r²SCAN gives CsAgCu2S2 [C2/m] a formation energy of -0.60 eV per atom.
r²SCAN predicts that Rh6PbGe3Sb [P-6m2] has a formation energy of -0.43 eV per atom.
r2SCAN+rVV10 predicts that CsPd3Te2 [P-3m1] has a formation energy of -0.51 eV per atom.
r2SCAN+rVV10 predicts that Na2SnCl6 [R3] has a formation energy of -1.65 eV per atom.
r2SCANh gives Bi2MgO6 [P42/mnm] a formation energy of -1.35 eV per atom.
r2SCAN+rVV10 predicts that half-Heusler LuNiBi has a formation energy of -0.71 eV per atom.
r2SCAN+rVV10 gives TlAg6Te4 [I4/mmm] a formation energy of -0.09 eV per atom.
r²SCAN gives Zr3Be4H [Imm2] a formation energy of -0.24 eV per atom.
r²SCAN predicts that LaCuPb [F-43m] has a formation energy of -0.56 eV per atom.
r2SCAN+rVV10 gives SrSbF5 [Pbcm] a formation energy of -3.31 eV per atom.
r2SCAN+rVV10 gives Ba11Te3S6F4 [R-3m] a formation energy of -2.78 eV per atom.
r²SCAN gives huntite-type GdAl3(BO3)4 a formation energy of -3.07 eV per atom.
r²SCAN predicts that ThUSi [P4/nmm] has a formation energy of -0.41 eV per atom.
r²SCAN gives B2 NiAl [Pm-3m] a formation energy of -0.68 eV per atom. In the lab, it shows a formation enthalpy of -118.5 kJ/mol, or -0.6141 eV/atom (β).
r²SCAN predicts that Lu3NiGa [C2/m] has a formation energy of -0.45 eV per atom.
r²SCAN predicts that Ca3GeO5 [P6_3mc] has a formation energy of -2.87 eV per atom.